DFT results

PdGa2S4 (space group C2/m); rVV10; average distance from the Pd site to its 6 nearest neighbors 2.508 Å